DFT results

Formula; Space group; Case; Functional; Result
V2N; I4_1/amd; (110) slab, 7.0 Å film; vdW-DF2; work function 3.43 eV
Ga2Al2P3As; Cm; (010) slab, 3.9 Å film; RPBE; ionization energy 5.74 eV